Calculated properties

| Compound | Symmetry | Theory | Remark | Formation energy from the elements [eV atom⁻¹] | measured |
|---|---|---|---|---|---|
| intermetallic PtAg<sub>3</sub>Cu<sub>4</sub> | R3m | PET-OMat-S (machine-learned potential) | - | 0.04 | - |
| C54 titanium disilicide | Fddd | DFT (PBEsol) | doubtful: it includes the strain energy of another functional's geometry | -0.66 | formation enthalpy = -42.9 kcal/mol (orthorhombic) |
| SrHfTaNbO8 | Cm | SevenNet-0+D3(BJ) (machine-learned potential) | - | -3.01 | - |
| tin lead sulfide (SnPb<sub>2</sub>S<sub>3</sub>) | I4/mmm | r2SCAN meta-GGA | doubtful: it includes the strain energy of another functional's geometry | -0.60 | - |